Computed values

InK2LuO4 [P2/m]; DFT-r2SCAN; electron effective mass: 0.35 m_e
RbCrTeS [Cm]; HLE16 (remark: doubtful: the gap is so narrow that the bands may be inverted); electron effective mass: 0.41 m_e